First-principles data

Formula & Space group & System & Theory & Maximum first-shell Sn–neighbour separation r_max [angstrom] & Relative volume change [%] \\
\hline
SnBr2I2 & C2/c & at 2 GPa & r²SCAN+D3(BJ) & 2.655 & -14.89 \\